Computed values

r2SCAN run on SrBiO₂(NO₃) [Cm] finished: calculated least direct gap with spin-orbit coupling = 2.62 eV
r2SCAN+rVV10 run on Cs₂Pt₃Se₄ [Fmmm], at 300 K finished: median speed (heat carriers along the best direction) = 1.1 km/s, median lifetime (heat carriers along the best direction) = 12 ps
HSE06+SOC run on CdZn₂S₃ [Cc], holes finished: Seebeck coefficient at 300 K (doping 1e+18 per cm³) = 571 μV/K, Seebeck coefficient at 300 K (doping 1e+19 per cm³) = 375 μV/K, Seebeck coefficient at 300 K (doping 1e+20 per cm³) = 194 μV/K, Seebeck coefficient at 300 K (doping 1e+21 per cm³) = 67 μV/K
r2SCAN+U run on BaMnTeO₆ [P312] finished: highest mode slope = 4.9 cm-1/GPa, highest mode Gruneisen parameter = 0.70, least Gruneisen parameter of modes from 50 cm-1 = -0.16, bulk modulus = 98 GPa